Simulation summary

Within a mean-field microkinetic model on RPBE//rev-vdW-DF2 (worse than guessing on published processes), thermal ALD of HfN on Hf/N-terminated HfN(100) using HfI4 and then (CH3)2NNH2 (doses: 10 Pa for 2 s then 100 Pa for 10 s, with 5 s purges) (remark: this model missed its lab check; the model lacks some of a nitride's states, so a lack of growth may be false; no growth of HfN; that may be false, as this functional puts deposition too far uphill) is found to have a net Hf growth per cycle (100 °C) of 0.00 atoms/nm², a net N growth per cycle (100 °C) of 0.00 atoms/nm², a net Hf growth per cycle (200 °C) of 0.00 atoms/nm², a net N growth per cycle (200 °C) of 0.0074 atoms/nm², a net Hf growth per cycle (300 °C) of 0.00 atoms/nm² and a net N growth per cycle (300 °C) of 0.0051 atoms/nm².